| compound | space group | method | remark | relative energy E$_{rel}$ (reference: P42/nmc structure) [meV atom⁻¹] |
|---|---|---|---|---|
| ZrS2 | Pa-3 | LDA (VWN) | doubtful: it includes the strain energy of another functional's geometry | 80.71 |